Simulation summary

Formula & Method & Breaking Mo-N bond distance at the TS [Å] & Magnitude of the imaginary vibrational wavenumber at the saddle point, slab kept rigid [cm^-1] & net adsorbate charge at the transition state from Bader analysis [e] & ZPE(TS) − ZPE(reactant state) [eV] \\
\hline
surface reaction MoNF$_{4}$(ads) → MoF$_{4}$(ads) + N(ads) on the Mo/N termination of β-Mo$_{2}$N(001) & rev-vdW-DF2 & 2.69 & 138 & -2.01 & -0.07 \\